DFT results

compound & space group & functional & formation energy from the elements [eV per atom] \\
\hline
Pt2ZnSi2 & C2/m & DFT (r2SCAN) & -0.54 \\